Simulation summary

formula & space group & system & method & remark & result \\
\hline
BaSr$_2$LaIn$_4$ & I4/mmm, No. 139 & - & SevenNet-0 (machine-learned potential) & - & bulk modulus K 29 GPa \\
IrO2 & P42/mnm & Na substituting for Ir, 1 in 8 & DFT (r2SCAN) & - & substitution energy E$_{sub}$ 0.2 eV \\
Al2MnWO8 & Cmmm & - & DFT (r2SCAN) & - & largest atomic spin magnetic moment 2.592 Bohr magnetons \\
ScRhPt2 & P4/mmm & neutral Sc monovacancy (VSc), 32-atom supercell, elemental reference states & DFT (PBEsol) & - & formation enthalpy 5.3 eV \\
ScPd$_6$Sn$_2$(10-10) surface & P-62m, No. 189 & film thickness 6.5 Å & DFT (r2SCAN) & doubtful & near-Fermi-level density of states (DOS, window half-width ≈ 0.2 eV) 0.344 states/eV per atom \\
Ti3Cu3S8 & R-3m & neutral Cu vacancy (4-fold site), 28-atom cell & DFT (r2SCAN) & - & near-Fermi-level density of states (DOS, window half-width ≈ 0.4 eV) 0.361 states/eV per atom \\
In$_5$AlN$_5$As & P1, No. 1 & neutral vacant In site (site 3 of 5), 24 atoms/cell & hybrid DFT (HSE06) & doubtful: a missing or small moment may come from starting with too little spin, or none & near-Fermi-level density of states (DOS, window half-width ≈ 0.4 eV) 0.238 states/eV per atom \\
VWCr$_2$ & Fm-3m, No. 225 & - & DFT (PBEsol) & - & mean atomic volume 13 A^3/atom \\